DFT results

trigonal ordered CdSe0.5S0.5 in #156, periodic 4/4 multilayer
functional: PET-MAD-S 1.6+D3(BJ) (machine-learned potential)
κ_L (⊥ c, 300 K): 5.082 W m-1 K-1